{"compound": "Cu", "space_group": "Fm-3m", "system": "solute Ru on the (111) surface, unreconstructed, with the B step (close-packed, with a triangular microfacet), on the vicinal (332) surface with terraces 11.7 Å wide, one Ru per 7.6 Å of step, with Ru in place of a top-layer Cu atom at the step's foot", "method": "DFT-PBEsol", "remark": "converged only to about 0.04 eV", "work function change relative to the clean surface [eV]": 0.12}